Computed values

Calculations on NH3 adsorbed on bare Rh(111) (coverage 1.01 per nm², intact) with RPBE yield a closest bonding distance of adsorbate N to surface Rh of 2.19 angstrom.